Crystal & Space group & Theory & Result \\
\hline
TbAuGe & P6₃mc & r2SCAN meta-GGA & electric field gradient V_zz at Ge 3.20 ×10²¹ V/m²; asymmetry parameter η of the Ge EFG tensor 0.00; modulus of the germanium nuclear quadrupole coupling e²Qq/h 15.2 MHz; frequency of the uppermost Ge NQR line 2.53 MHz \\
YRuIrGa₂ & I-4m2 & r2SCAN meta-GGA & electric field gradient V_zz at Ga 4.14 ×10²¹ V/m²; asymmetry parameter η of the Ga EFG tensor 0.06; modulus of the gallium nuclear quadrupole coupling e²Qq/h 17.1 MHz; frequency of the uppermost Ga NQR line 8.56 MHz \\
BiGa₂S₄ & P4/nnc & r2SCAN meta-GGA & electric field gradient V_zz at Bi -99.9 ×10²¹ V/m²; asymmetry parameter η of the Bi EFG tensor 0.00; modulus of the bismuth nuclear quadrupole coupling e²Qq/h 1019 MHz; frequency of the uppermost Bi NQR line 170 MHz; electric field gradient V_zz at S -6.28 ×10²¹ V/m²; asymmetry parameter η of the S EFG tensor 0.43 \\
MnPd₃Sn & C2/c & r2SCAN meta-GGA & electric field gradient V_zz at Mn -0.50 ×10²¹ V/m²; asymmetry parameter η of the Mn EFG tensor 0.64; modulus of the manganese nuclear quadrupole coupling e²Qq/h 3.99 MHz; frequency of the uppermost Mn NQR line 1.12 MHz; electric field gradient V_zz at Sn 2.63 ×10²¹ V/m²; asymmetry parameter η of the Sn EFG tensor 0.48 \\
ScHf₃Te₈ & R-3m & r2SCAN+rVV10 & electric field gradient V_zz at Sc -1.55 ×10²¹ V/m²; asymmetry parameter η of the Sc EFG tensor 0.01; modulus of the scandium nuclear quadrupole coupling e²Qq/h 8.26 MHz; frequency of the uppermost Sc NQR line 1.77 MHz; electric field gradient V_zz at Hf -9.60 ×10²¹ V/m²; asymmetry parameter η of the Hf EFG tensor 0.42 \\
Ti₂CrCoRh₂Al₂ & P-4m2 & r2SCAN meta-GGA & electric field gradient V_zz at Al -0.37 ×10²¹ V/m²; asymmetry parameter η of the Al EFG tensor 0.63; modulus of the aluminum nuclear quadrupole coupling e²Qq/h 1.33 MHz; frequency of the uppermost Al NQR line 0.373 MHz \\
SrCa(CO₃)₂ & C2/c & r2SCAN meta-GGA & electric field gradient V_zz at Sr 2.53 ×10²¹ V/m²; asymmetry parameter η of the Sr EFG tensor 0.29; modulus of the strontium nuclear quadrupole coupling e²Qq/h 18.6 MHz; frequency of the uppermost Sr NQR line 3.08 MHz; electric field gradient V_zz at Ca -1.40 ×10²¹ V/m²; asymmetry parameter η of the Ca EFG tensor 0.70 \\
apatite-type Pb₅(PO₄)₃I & - & r2SCAN meta-GGA & electric field gradient V_zz at P 2.30 ×10²¹ V/m²; asymmetry parameter η of the P EFG tensor 0.64; electric field gradient V_zz at I -3.77 ×10²¹ V/m²; asymmetry parameter η of the I EFG tensor 0.00; modulus of the iodine nuclear quadrupole coupling e²Qq/h 62.6 MHz; frequency of the uppermost I NQR line 18.8 MHz \\
BaRh₂AsP & I4mm & r2SCAN meta-GGA & electric field gradient V_zz at Ba -8.32 ×10²¹ V/m²; asymmetry parameter η of the Ba EFG tensor 0.00; modulus of the barium nuclear quadrupole coupling e²Qq/h 47.5 MHz; frequency of the uppermost Ba NQR line 23.7 MHz; electric field gradient V_zz at Rh -0.97 ×10²¹ V/m²; asymmetry parameter η of the Rh EFG tensor 0.15 \\
BaSrAu₄ & Immm & r2SCAN meta-GGA & electric field gradient V_zz at Ba 1.37 ×10²¹ V/m²; asymmetry parameter η of the Ba EFG tensor 0.37; modulus of the barium nuclear quadrupole coupling e²Qq/h 7.82 MHz; frequency of the uppermost Ba NQR line 4.00 MHz; electric field gradient V_zz at Sr -1.11 ×10²¹ V/m²; asymmetry parameter η of the Sr EFG tensor 0.69 \\
Ba₂Ir₂In & C2/c & r2SCAN meta-GGA & electric field gradient V_zz at Ba 14.2 ×10²¹ V/m²; asymmetry parameter η of the Ba EFG tensor 0.95; modulus of the barium nuclear quadrupole coupling e²Qq/h 81.1 MHz; frequency of the uppermost Ba NQR line 46.2 MHz; electric field gradient V_zz at In -13.6 ×10²¹ V/m²; asymmetry parameter η of the In EFG tensor 0.62 \\
FrGdS₂ & R-3m & r2SCAN+rVV10 & electric field gradient V_zz at S -0.077 ×10²¹ V/m²; asymmetry parameter η of the S EFG tensor 0.15; modulus of the sulfur nuclear quadrupole coupling e²Qq/h 0.130 MHz; frequency of the uppermost S NQR line 0.065 MHz \\
Ba3AgRu2O9 & P-3m1 & r2SCAN meta-GGA & electric field gradient V_zz at Ag -2.97 ×10²¹ V/m²; asymmetry parameter η of the Ag EFG tensor 0.00; electric field gradient V_zz at Ru 1.02 ×10²¹ V/m²; asymmetry parameter η of the Ru EFG tensor 0.00; modulus of the ruthenium nuclear quadrupole coupling e²Qq/h 11.3 MHz; frequency of the uppermost Ru NQR line 3.39 MHz \\
KPbMgCl₆ & P-31c & r2SCAN+rVV10 & electric field gradient V_zz at Mg -0.104 ×10²¹ V/m²; asymmetry parameter η of the Mg EFG tensor 0.00; modulus of the magnesium nuclear quadrupole coupling e²Qq/h 0.501 MHz; frequency of the uppermost Mg NQR line 0.150 MHz; electric field gradient V_zz at Cl 10.0 ×10²¹ V/m²; asymmetry parameter η of the Cl EFG tensor 0.75 \\
Ag2CrTi2S6 & C2/m & r2SCAN meta-GGA & electric field gradient V_zz at Ag -14.5 ×10²¹ V/m²; asymmetry parameter η of the Ag EFG tensor 0.38; electric field gradient V_zz at Cr 1.72 ×10²¹ V/m²; asymmetry parameter η of the Cr EFG tensor 0.15; modulus of the chromium nuclear quadrupole coupling e²Qq/h 6.22 MHz; frequency of the uppermost Cr NQR line 3.12 MHz \\
YCoSi₃ & I4mm & r2SCAN meta-GGA & electric field gradient V_zz at Y 2.18 ×10²¹ V/m²; asymmetry parameter η of the Y EFG tensor 0.00; electric field gradient V_zz at Co -1.58 ×10²¹ V/m²; asymmetry parameter η of the Co EFG tensor 0.00; modulus of the cobalt nuclear quadrupole coupling e²Qq/h 16.0 MHz; frequency of the uppermost Co NQR line 3.43 MHz \\
MgRh₃Ir₂ & C2/m & r2SCAN meta-GGA & electric field gradient V_zz at Mg 1.15 ×10²¹ V/m²; asymmetry parameter η of the Mg EFG tensor 0.34; modulus of the magnesium nuclear quadrupole coupling e²Qq/h 5.52 MHz; frequency of the uppermost Mg NQR line 1.62 MHz \\
La₂Ti₄O₁₁ & C2/c & r2SCAN meta-GGA & electric field gradient V_zz at La -9.28 ×10²¹ V/m²; asymmetry parameter η of the La EFG tensor 0.96; modulus of the lanthanum nuclear quadrupole coupling e²Qq/h 46.2 MHz; frequency of the uppermost La NQR line 8.93 MHz \\
HfRhZn₁₁ & C2/m & r2SCAN meta-GGA & electric field gradient V_zz at Hf -8.58 ×10²¹ V/m²; asymmetry parameter η of the Hf EFG tensor 0.45; modulus of the hafnium nuclear quadrupole coupling e²Qq/h 699 MHz; frequency of the uppermost Hf NQR line 147 MHz; electric field gradient V_zz at Rh 2.03 ×10²¹ V/m²; asymmetry parameter η of the Rh EFG tensor 0.70 \\
Sc₃Ag₄Si₄ & Immm & r2SCAN meta-GGA & electric field gradient V_zz at Ag -3.75 ×10²¹ V/m²; asymmetry parameter η of the Ag EFG tensor 0.12 \\
zinc fluoborate & C2/c & r2SCAN+rVV10 & electric field gradient V_zz at Zn 1.54 ×10²¹ V/m²; asymmetry parameter η of the Zn EFG tensor 0.89; modulus of the zinc nuclear quadrupole coupling e²Qq/h 4.55 MHz; frequency of the uppermost Zn NQR line 1.23 MHz; electric field gradient V_zz at B -0.84 ×10²¹ V/m²; asymmetry parameter η of the B EFG tensor 0.17 \\
Bi6GaNb3O18 & P1 & r2SCAN meta-GGA & electric field gradient V_zz at Ga -4.46 ×10²¹ V/m²; asymmetry parameter η of the Ga EFG tensor 0.82; modulus of the gallium nuclear quadrupole coupling e²Qq/h 18.5 MHz; frequency of the uppermost Ga NQR line 10.2 MHz \\
C₁₂H₁₀FN₃O & P2₁ & r2SCAN+rVV10 & electric field gradient V_zz at O 23.8 ×10²¹ V/m²; asymmetry parameter η of the O EFG tensor 0.50; modulus of the oxygen nuclear quadrupole coupling e²Qq/h 14.7 MHz; frequency of the uppermost O NQR line 4.23 MHz; electric field gradient V_zz at F 27.6 ×10²¹ V/m²; asymmetry parameter η of the F EFG tensor 0.16 \\
K₂Ag₂SnSe₄ & P2/c & r2SCAN+rVV10 & electric field gradient V_zz at Ag -7.22 ×10²¹ V/m²; asymmetry parameter η of the Ag EFG tensor 0.86; electric field gradient V_zz at Sn -4.12 ×10²¹ V/m²; asymmetry parameter η of the Sn EFG tensor 0.39 \\
Ba₄N₂F & R-3m & r2SCAN+rVV10 & electric field gradient V_zz at N 0.37 ×10²¹ V/m²; asymmetry parameter η of the N EFG tensor 0.00; modulus of the nitrogen nuclear quadrupole coupling e²Qq/h 0.184 MHz; frequency of the uppermost N NQR line 0.138 MHz; electric field gradient V_zz at F -0.42 ×10²¹ V/m²; asymmetry parameter η of the F EFG tensor 0.00 \\
CaAu₄Zn₂Sn & R-3m & r2SCAN meta-GGA & electric field gradient V_zz at Ca -0.25 ×10²¹ V/m²; asymmetry parameter η of the Ca EFG tensor 0.00; modulus of the calcium nuclear quadrupole coupling e²Qq/h 0.242 MHz; frequency of the uppermost Ca NQR line 0.052 MHz; electric field gradient V_zz at Zn 7.26 ×10²¹ V/m²; asymmetry parameter η of the Zn EFG tensor 0.00 \\
Cu₂Ge(PO₄)₂(OH)₂·4H₂O & P2₁/c & r2SCAN+U & electric field gradient V_zz at Cu -19.4 ×10²¹ V/m²; asymmetry parameter η of the Cu EFG tensor 0.06; modulus of the copper nuclear quadrupole coupling e²Qq/h 103 MHz; frequency of the uppermost Cu NQR line 51.7 MHz; electric field gradient V_zz at Ge -7.93 ×10²¹ V/m²; asymmetry parameter η of the Ge EFG tensor 0.47 \\
NaLi₂IBr₂ & Cmc2₁ & r2SCAN+rVV10 & electric field gradient V_zz at Br -2.55 ×10²¹ V/m²; asymmetry parameter η of the Br EFG tensor 0.59; modulus of the bromine nuclear quadrupole coupling e²Qq/h 19.0 MHz; frequency of the uppermost Br NQR line 10.1 MHz \\
Sc₄CoAl & F-43m & r2SCAN meta-GGA & electric field gradient V_zz at Co 5.95 ×10²¹ V/m²; asymmetry parameter η of the Co EFG tensor 0.00; modulus of the cobalt nuclear quadrupole coupling e²Qq/h 60.4 MHz; frequency of the uppermost Co NQR line 12.9 MHz; electric field gradient V_zz at Al 1.02 ×10²¹ V/m²; asymmetry parameter η of the Al EFG tensor 0.00 \\
Si₂H₆Se & P4₃2₁2 & r2SCAN+rVV10 & electric field gradient V_zz at Se -30.4 ×10²¹ V/m²; asymmetry parameter η of the Se EFG tensor 0.43 \\
SrLaCrSnO6 & Pc & r2SCAN+U & electric field gradient V_zz at Sn 0.85 ×10²¹ V/m²; asymmetry parameter η of the Sn EFG tensor 0.50 \\
KRaAsS₄ & P2₁/m & r2SCAN+rVV10 & electric field gradient V_zz at K 0.96 ×10²¹ V/m²; asymmetry parameter η of the K EFG tensor 0.81; modulus of the potassium nuclear quadrupole coupling e²Qq/h 1.40 MHz; frequency of the uppermost K NQR line 0.775 MHz; electric field gradient V_zz at Ra -13.1 ×10²¹ V/m²; asymmetry parameter η of the Ra EFG tensor 0.25 \\